DFT results

Q: What does HSE06 on r2SCAN geometries give for an In atom (with a share of the trapped electrons; neighbours O at 2.12, 2.14, 2.27 and 2.44 Å; nearest metal In at 2.81 Å; 1.73 Å from the defect) at an O vacancy (charge 0; the missing O was bonded to 2 In and 1 Zn; nearest metals In at 1.7 Å, In at 2.0 Å, Zn at 2.6 Å, Ga at 3.4 Å and Ga at 3.7 Å) in amorphous InGaZnO4 (a-InGaZnO4) (remark: such values missed their lab check, which had only other elements; a learned potential made the glass)?
A: The C_Q (e²qQ/h) of ¹¹⁵In is -380 MHz and the asymmetry parameter of the nuclear quadrupole interaction is 0.30.